First-principles data

[DFT-r2SCAN] CuLaSb2 [P4/nmm]: magnetic moment = 0.00 μB per atom
[DFT-r2SCAN] TaAc2LiO6 [I4/m]: magnetic moment = 0.00 μB per atom
[r²SCAN+rVV10] CoSO3·H2O [P21/c]: magnetic moment = 0.00 μB per atom
[r²SCAN+rVV10] Th3HfSb5 [P63/mcm]: magnetic moment = 0.00 μB per atom
[DFT-PBE] BeMgSi2C3 [P63/mmc]: magnetic moment = 0.00 μB per atom
[DFT-PBE] Al3NiSc3Si2 [P-62m]: magnetic moment = 0.00 μB per atom
[DFT-PBEsol] CuYBaTe3 [Cmcm]: magnetic moment = 0.00 μB per atom
[DFT-r2SCAN] Fe2Li2OSe3 [C2]: magnetic moment = 0.00 μB per atom
[DFT-r2SCAN] LaCs3F6 [P21/c]: magnetic moment = 0.00 μB per atom
[DFT-r2SCAN] HgLi3 [Fm-3m]: magnetic moment = 0.00 μB per atom
[DFT-HSE06] CaC2-type barium dioxide: magnetic moment = 0.00 μB per atom
[r²SCAN+U] alpha-manganomanganic oxide: magnetic moment = 0.00 μB per atom; vs measured: saturation moment per atom = 0.264 μB (body-centred tetragonal)
[DFT-r2SCAN] Sn8AuPd [C222]: magnetic moment = 0.00 μB per atom
[r²SCAN+rVV10] Ni2FeMnSb2 [P-4m2]: magnetic moment = 1.42 μB per atom
[DFT-r2SCAN] CoFe4Mn3 [R-3m]: magnetic moment = 3.03 μB per atom
[r²SCAN+U] FeSr2SbO6 [C2/m]: magnetic moment = 0.00 μB per atom
[r²SCAN+rVV10] Rb2PtSe2 [Immm]: magnetic moment = 0.00 μB per atom
[DFT-r2SCAN] Os2Zr2Ba3O12 [Pn-3m]: magnetic moment = 0.00 μB per atom
[r²SCAN+rVV10] Sr3PtCu2As3 [P-62m]: magnetic moment = 0.00 μB per atom
[HSEsol] CaAs [P-62m]: magnetic moment = 0.00 μB per atom
[DFT-PBE] GaPd2Mg [Fm-3m]: magnetic moment = 0.00 μB per atom
[optB86b-vdW] vacancy-ordered double perovskite cesium chlorostannate: magnetic moment = 0.00 μB per atom
[DFT-r2SCAN] BaPd2AuSb [P4/nmm]: magnetic moment = 0.00 μB per atom
[DFT-r2SCAN] Ni2TeBr2 [R3m]: magnetic moment = 0.00 μB per atom
[DFT-r2SCAN] potassium hexafluorovanadate(V) (KVF6) [Fm-3m]: magnetic moment = 0.00 μB per atom
[DFT-PBE] PdSrH3 [Pm-3m]: magnetic moment = 0.00 μB per atom
[DFT-PBE] Gd2FeB6 [Pmma]: magnetic moment = 1.56 μB per atom
[r²SCAN+rVV10] double perovskite Cs2BiCuCl6 [Fm-3m]: magnetic moment = 0.00 μB per atom
[DFT-PBE] LaNaCs2I6 [P21/c]: magnetic moment = 0.00 μB per atom
[DFT-PBE] C15 Pt2Ce: magnetic moment = 0.27 μB per atom
[DFT-PBE] Fe2P-type NiCoP: magnetic moment = 0.00 μB per atom
[LAK] BeCa2P2 [Ibam]: magnetic moment = 0.00 μB per atom